{"compound": "Bi₂CuLu", "space_group": "P4/nmm", "method": "SG4", "DOS within ~0.2 eV of EF [states/eV per atom]": 0.325}
{"compound": "FeMnGe₂", "space_group": "P4/mmm", "system": "biaxially strained by -2.25% in the (100) plane", "method": "GGA-PBEsol", "DOS within ~0.2 eV of EF [states/eV per atom]": 0.738, "average band velocity magnitude at EF [10⁵ m/s]": 3.019, "spin polarization near EF [%]": -32.29, "highest spin magnetic moment among all atomic sites [Bohr magnetons]": 0.694, "E(ε) − E(0) [meV/atom]": 13.55, "average in-plane stress (σxx + σyy)/2 (tensile > 0) [GPa]": -8.188}